In diffusion in bulk Ir
functional: r2SCAN
remark: this method missed its lab check
diffusion activation energy Q, including any defect formation: 3.94 eV

Ta diffusion along the coincidence interface of Ru(0001) with Si-terminated 3C-SiC(111), matched at 4:3 surface cells, rotated by 30°, SiC strained by 1.4% and 1.4%
functional: RPBE
remark: the same calculation in r2SCAN missed its lab check; an idealized interface
activation energy for diffusion along [2-1-10] (including any defect formation energy): 4.46 eV
activation energy for diffusion along [01-10] (including any defect formation energy): 4.46 eV
activation energy in the easiest direction minus the bulk value: -0.29 eV
Q$_{gb}$ − Q$_{v}$ + E$_{seg}$ (minimum over directions, E$_{seg}$ < 0 for segregation): -1.12 eV

Si migration along the hcp Ru (20-21)[1-210] symmetric tilt GB
functional: RPBE
remark: the same calculation in r2SCAN missed its lab check
activation energy for diffusion along [1-210] (including any defect formation energy): 2.70 eV
activation energy for diffusion along [10-1-4] (including any defect formation energy): 3.85 eV
activation energy in the easiest direction minus the bulk value: -1.32 eV
Q$_{gb}$ − Q$_{v}$ + E$_{seg}$ (minimum over directions, E$_{seg}$ < 0 for segregation): -1.96 eV

H diffusion along the coincidence-site-lattice interface between Rh(111) and β-Si$_{3}$N$_{4}$(0001), matched at 25:3 surface cells, rotated by 30°, Si3N4 strained by 2% and 2%
functional: PBEsol
remark: the same calculation in r2SCAN missed its lab check; an idealized interface
activation energy for diffusion along [-101] (including any defect formation energy): 0.67 eV
activation energy for diffusion along [1-21] (including any defect formation energy): 0.67 eV
activation energy in the easiest direction minus the bulk value: 0.18 eV
Q$_{gb}$ − Q$_{v}$ + E$_{seg}$ (minimum over directions, E$_{seg}$ < 0 for segregation): -0.43 eV